Computed values

1. the reaction Al(N(CH3)2)(Cp)* → Al(Cp)* + N(CH3)2* on Al/Ir-terminated IrAl(110): harmonic transition-state theory on rev-vdW-DF2 (remark: this method missed its lab check on barriers; the barrier may be far too high, as the path may not begin at the reactant's lowest pose) log10 of the forward rate constant in s⁻¹ (200 °C) 0.6, log10 of the forward rate constant in s⁻¹ (300 °C) 2.8, log10 of the forward rate constant in s⁻¹ (400 °C) 4.5, log10 of the backward rate constant in s⁻¹ (300 °C, per site at unit coverages) 6.5
2. atomic H adsorbed on bare β-Si3N4(0001), coverage 0.67 per nm²: rev-vdW-DF2//r2SCAN+rVV10 (remark: not checked against measurements; the surface is metastable, as it has a lower form) adsorption energy (negative if bound) -3.33 eV, adsorption energy (against half a free H2 molecule) -0.90 eV
3. otherwise H-terminated Ge(110), band of the bend of GeH bonded to three Ge (2 modes per cell) at the reacting site before the step SiH2Cl2(g) → SiHCl2* + H* (at two bonded surface atoms (bare Ge and bare Ge)), 1.4 nm² cell: r2SCAN+rVV10 (remark: not checked against measurements; this method's intensities are noisy on Si and Ge, and weak ones by twofold or more) infrared intensity (per cell, field normal to the surface) 0.6 km/mol
4. mono-H-terminated Si(100)-(2×1) (one H bonded to each dimer atom), etch step H2O2(g) → H2O (near the surface, with no covalent bond to it) + O (on the site's own Si and its neighbour Si), with the surface's Si-Si (the named bond) parted (the first reaction of H2O2 near the Si-Si dimer bond of (*Ge)(*Si)(*SiH)SiH; Ge in place of one of the site's Si neighbours), 1.18 nm² cell: r2SCAN+rVV10 zero-point correction to the activation barrier (from the adsorbed state) -0.05 eV, zero-point correction to the transition-state energy (relative to the separated reactants) -0.02 eV, zero-point correction to the adsorption energy before reaction 0.03 eV, zero-point correction to the reaction energy (from the separated reactants to the product) 0.05 eV
5. one Zn atom on free-standing monolayer 1H-WSe2 with two neighbouring empty Se columns, where it lands, in a periodic sheet of 77 atoms: r2SCAN+rVV10 highest filled level relative to the vacuum (on the atom's side) -5.25 eV, lowest empty level relative to the vacuum (on the atom's side) -4.51 eV
6. H interstitial near the interface of fully strained Al0.25Ga0.75N on GaN(0001), 0.1 Å into the Al0.25Ga0.75N from interface 2, the N face, (000-1), of GaN against Al0.25Ga0.75N, bonded to 1 Ga + 1 N at charge +1, bonded to 1 Al + 2 Ga at charge -1: r²SCAN (remark: one site in one model; its depth differs with its charge; the same calculation in HSE06 missed its lab check) effective correlation energy U (charge 0) -1.54 eV
7. WCl5 on AlN(0001) terminated by a 3:1 mix of NH2 and NH3 on the top Al atoms, coverage 1.00 per nm², intact: r2SCAN+rVV10 (remark: the slab has an unscreened polarization field; a bond of the surface opens) deformation energy of the surface 3.20 eV, deformation energy of the adsorbate 1.93 eV, interaction energy of the deformed adsorbate and surface -6.07 eV, nonlocal dispersion term of the adsorption energy -0.58 eV, zero-point energy change on adsorption 0.03 eV, highest harmonic wavenumber of the adsorbate 360 cm-1
8. a-In-Ga-O (cation ratio In:Ga = 3:1), 18 Ga atoms, defect-free, quenched sample 3: HSE06 on r2SCAN geometries (remark: such values missed their lab check; a learned potential made the glass) mean size of the quadrupole coupling C_Q of ⁷¹Ga (over all) 17.7 MHz, mean size of the quadrupole coupling C_Q of ⁷¹Ga (over the 15 bonded to 4 O) 18.4 MHz, mean size of the quadrupole coupling C_Q of ⁷¹Ga (over the 3 bonded to 5 O) 14.5 MHz